HSE predicts that a Si dangling bond (backed by three Si) near the interface of HfO2/SiO2 on Si(001) (0.6 Å into the Si from interface 1, the upper (001) face of Si against SiO2) (remark: one site in one model; this method missed its lab check) has an isotropic Si-29 hyperfine coupling of the atom with the most spin (charge state 0) of -263.8 MHz.
HSE gives silicon dangling bond backed by one germanium, one oxygen and one silicon atom near the interface of HfO2/SiO2 on Si0.75Ge0.25(001) strained to the silicon lattice (distance into Si0.75Ge0.25 from interface 1: 0.6 Å (upper (001) face of Si0.75Ge0.25, SiO2 overlayer)) (remark: one site in one model; this method missed its lab check) an isotropic Si-29 hyperfine coupling of the atom with the most spin (charge state 0) of -497.6 MHz.
HSE predicts that an O vacancy near the interface of SiO2 on the polar faces of 4H-SiC (2.5 Å into the amorphous SiO2 from interface 2, the C face, (000-1), of 4H-SiC against SiO2, at a site bonded to 2 Si) (remark: one site in one model; this method missed its lab check) has an isotropic Si-29 hyperfine coupling of the atom with the most spin (charge state +1) of -516.5 MHz.
HSE gives a vacant Si site near the boundary between SiO2 and a Si(110) substrate (d = 4.7 Å into Si from interface 1, 4 bonded Si neighbours) (remark: one site in one model; this method missed its lab check) an isotropic Si-29 hyperfine coupling of the atom with the most spin (charge state +1) of -241.5 MHz.